First-principles data

[PBEsol] CoPb2 (I4/mcm, no. 140): elastic constant C33 = 148.7 GPa, elastic constant C44 = 24.59 GPa, highest zone-centre vibration of the computed cell = 159.6 cm⁻¹, Poisson's ratio (Hill average) = 0.319, longitudinal speed of sound in a polycrystal = 3.259 km/s, transverse speed of sound in a polycrystal = 1.679 km/s
[rVV10] vulcanite CuTe (remark: without LO-TO splitting): highest zone-center phonon frequency = 194 cm⁻¹
[PBEsol] IrO2 (P4_2/mnm, no. 136), (110) in-plane biaxial strain of -2.4%: electron-phonon coupling constant λ = 0.161, electrons' mean free path at 300 K = 16.45 nm
[rev-vdW-DF2+U] CuAlTe2 (Pm, no. 6) (remark: doubtful): mean electron effective mass = 0.20 electron masses
[PBEsol] InAg (P6_3/mmc, no. 194): volume = 22.1 Å³ per atom
[PBEsol] MgAgInTe3 (Cm, no. 8): volume = 33.2 Å³ per atom
[r2SCAN-L] Cu2Si (Immm, no. 71): density of states within about 0.2 eV of the Fermi level = 0.270 states/eV per atom, mean Fermi velocity = 8.470 10⁵ m/s
[r2SCAN] HfMoGe (Pnma), -1% biaxial strain in the (010) plane (remark: without LO-TO splitting): highest zone-center phonon frequency = 315 cm⁻¹
[PET-OMAD-S+D3(BJ) (machine-learned potential)] RbGaPH (P6_3mc, no. 186): volume = 20.1 Å³ per atom
[PBEsol] NaAgO2 (C2/c, no. 15) (remark: doubtful): mean electron effective mass = 1.39 electron masses
[PBEsol] Be2SSe (I-42d, no. 122), at a pressure of 4 GPa: static dielectric constant = 7.4
[PBEsol] CrRu2Sn (R-3m, no. 166): net magnetic moment = 0.00 μB per atom